{"compound": "Cu2O(100) with a bridging OH density of 5.6 nm⁻², as a model of the native oxide on Cu", "system": "tricarbonyl(cycloheptatriene)molybdenum adsorbed, A = 1.43 nm² per cell", "method": "transition-state theory on r2SCAN+rVV10", "remark": "not checked against measurements", "Arrhenius activation energy of molecular desorption at 250 °C [eV]": 0.86, "log10 of the prefactor of molecular desorption in s⁻¹ at 250 °C": 18.0, "common logarithm of k_des in s⁻¹ for the molecularly adsorbed species leaving intact at 150 °C": 7.7, "common logarithm of k_des in s⁻¹ for the molecularly adsorbed species leaving intact at 250 °C": 9.7, "common logarithm of k_des in s⁻¹ for the molecularly adsorbed species leaving intact at 350 °C": 11.0, "common logarithm of k_des in s⁻¹ for the molecularly adsorbed species leaving intact at 450 °C": 11.9}
{"compound": "amorphous In-Zn mixed oxide with a molar In-to-Zn ratio of 1:2", "system": "O atom (bonded to 2 In and 1 Zn; 3.98 Å from the defect) at an O vacancy (charge 0; the missing O was bonded to 1 In and 3 Zn; nearest metals In at 1.9 Å, Zn at 2.0 Å, Zn at 2.5 Å, Zn at 2.6 Å and Zn at 3.3 Å)", "method": "LAK on r2SCAN geometries", "remark": "such values missed their lab check; a learned potential made the glass; the structure isn't a minimum in HSE06; includes a lasting rearrangement of the glass", "NQCC C_Q for ¹⁷O [MHz]": 4.81}
{"compound": "Σ33 [1-10](225) symmetrical tilt grain boundary in face-centered cubic rhodium", "method": "RPBE", "remark": "the same calculation in r2SCAN missed its lab check; a lower structure may exist", "grain boundary formation energy [J m⁻²]": 0.975}
{"compound": "amorphous InGaZnO4 with 6.9 OH per nm²", "system": "surface O atom (bonded to H and Ga, and to Hf of the adsorbate; 0.9 Å below the adsorbate-free surface's top heavy atom) beside intact adsorbed Hf(NMe2)4, coverage 0.86 per nm²", "method": "r2SCAN ΔSCF on r2SCAN+rVV10 geometries", "remark": "its lab check passed, but had no case like this; one small patch, and a learned potential made the glass; the surface is metastable, as it has a lower form", "binding energy E_b of the oxygen 1s level with respect to the vacuum level of the surface without adsorbates (calibrated to one measured line) [eV]": 536.33, "O 1s CLS relative to the substrate component [eV]": 1.78, "initial-state component of the O 1s binding energy shift with respect to the substrate line [eV]": 0.68, "final-state contribution to the O 1s core-level shift relative to the substrate peak [eV]": 1.10}
{"compound": "amorphous In-Zn mixed oxide with a molar In-to-Zn ratio of 1:5", "system": "O atom (neighbours Zn at 1.92 Å (which has 4 O), Zn at 1.98 Å (4 O), In at 2.18 Å (6 O), In at 2.20 Å (6 O)), quenched, defect-free, sample ID 1", "method": "r2SCAN ΔSCF", "remark": "not checked against measurements; a learned potential made the glass", "O 1s core-level binding energy shift relative to the O average in the defect-free film [eV]": -0.23}
{"compound": "solid Al(tBu)3", "system": "molecular solid, space group P21/c, 8 f.u. per primitive cell, ordered approximation to the disordered crystal", "method": "rev-vdW-DF2", "volumetric mass density [g/cc]": 0.983, "lattice parameter along the unique axis [Å]": 9.981}
{"compound": "the aqueous reaction H2SO4 + Ti(OH)3(OTi(OH)3) → Ti(OH)3(OS(O)2(OH)) + Ti(OH)4", "system": "undissociated molecules at 1 mol/L in pure water, no explicit solvent", "method": "PBE0-D3(BJ)/SMD//B3LYP-D4", "remark": "checked against only a few measurements", "free-energy change ΔG from reactants to products at 25 °C [kJ mol⁻¹]": -8.4}
{"compound": "pristine Cu(111)", "system": "full inhibitor layer of phenylphosphonic acid (bound by PhPO3H2 → PC6H6O3* + ½ H2), in-plane cell area 1.48 nm², areal density of 4.7 molecules/nm²", "method": "r2SCAN+rVV10", "remark": "some protons have moved", "vacuum level relative to the Fermi level, E_vac − E_F [eV]": 3.13}
{"compound": "ZrO2 in the polar orthorhombic Pca2_1 structure with Y replacing 6.25% and Ce replacing 3.12% of the cations, charge-balanced by vacancies on 1.56% of the O sites", "system": "zero pressure, one Zr29Y2CeO63 SQS", "method": "DFT (LDA)", "remark": "not checked against measurements", "B_H [GPa]": 221, "G_VRH [GPa]": 98}
{"compound": "Be–Mo pair (neutral atoms, isolated)", "system": "in the lowest electronic state located", "method": "scalar-relativistic r2SCAN", "gap from the lowest to the next electron configuration found with the atoms 0.1 Å apart [eV]": 0.58, "gap from the lowest to the next electron configuration found with the atoms 0.125 Å apart [eV]": 0.15, "gap from the lowest to the next electron configuration found with the atoms 0.15 Å apart [eV]": 0.76, "gap from the lowest to the next electron configuration found with the atoms 0.2 Å apart [eV]": 0.45, "gap from the lowest to the next electron configuration found with the atoms 0.3 Å apart [eV]": 0.14, "gap from the lowest to the next electron configuration found with the atoms 0.35 Å apart [eV]": 0.19}
{"compound": "OSiO adsorbed on Al-terminated Al3Ta(110)", "method": "rev-vdW-DF2", "shortest O-Al distance (adsorbate O, surface Al) [Å]": 1.83, "shortest Si-Ta distance (adsorbate Si, surface Ta) [Å]": 2.52, "shortest Si-Al distance (adsorbate Si, surface Al) [Å]": 2.57, "d(O–Si) in the adsorbate [Å]": 1.63}
{"compound": "Xe–Hg pair (neutral atoms, isolated)", "system": "in the lowest electronic state located", "method": "scalar-relativistic r2SCAN", "highest occupied molecular orbital (HOMO) energy at r = 0.4 Å [eV]": -4.41, "highest occupied molecular orbital (HOMO) energy at r = 0.45 Å [eV]": -4.37, "highest occupied molecular orbital (HOMO) energy at r = 0.5 Å [eV]": -3.93, "highest occupied molecular orbital (HOMO) energy at r = 0.6 Å [eV]": -4.25, "highest occupied molecular orbital (HOMO) energy at r = 0.7 Å [eV]": -2.31, "highest occupied molecular orbital (HOMO) energy at r = 0.8 Å [eV]": -2.61}
{"compound": "Na–Ni pair (neutral atoms, isolated)", "system": "lowest electronic state found, unrestricted calculation", "method": "scalar-relativistic r2SCAN", "expectation value of the S² operator with the atoms 0.45 Å apart": 0.76, "expectation value of the S² operator with the atoms 0.5 Å apart": 0.76, "expectation value of the S² operator with the atoms 0.6 Å apart": 0.76, "expectation value of the S² operator with the atoms 0.7 Å apart": 0.76, "expectation value of the S² operator with the atoms 0.8 Å apart": 0.75, "expectation value of the S² operator with the atoms 0.9 Å apart": 0.75}
{"compound": "TiCl4/GaN(10-10)-(OH,H) with one OH on every top Ga and one H on every top N", "system": "1.01 intact molecules per nm²", "method": "r2SCAN+rVV10", "shortest adsorbate–surface Ti–O distance [Å]": 2.14, "shortest H-bond distance r(H···Cl), surface N-H donor [Å]": 2.50, "largest change in Ti-Cl bond length on adsorption [Å]": 0.247}
{"compound": "reaction Ti(N(CH3)2)3(NH2)(Cp)* → Ti(HN(CH3)2)(N(CH3)2)2Cp(NH)* on N/Ti-terminated TiN(100)", "method": "harmonic transition-state theory on RPBE//rev-vdW-DF2", "remark": "further bonds break past the saddle", "decadic logarithm of the forward rate coefficient in s⁻¹ at 200 °C": 13.0, "decadic logarithm of the forward rate coefficient in s⁻¹ at 300 °C": 13.1, "decadic logarithm of the forward rate coefficient in s⁻¹ at 400 °C": 13.1, "lg(k_rev/s⁻¹) at 300 °C": 5.1}
{"compound": "bare amorphous Al2O3", "system": "O atom (bonded to O and Al of the surface) of adsorbed atomic O, coverage 0.90 per nm²", "method": "HSE06 ΔSCF on r2SCAN+rVV10 geometries", "remark": "one small patch, and a learned potential made the glass; less sure, as electrons probably drifted into a level that the hole pulls down", "binding energy E_b of the oxygen 1s level with respect to the vacuum level of the surface without adsorbates (calibrated to one measured line) [eV]": 537.48, "O 1s CLS relative to the substrate component [eV]": 0.65}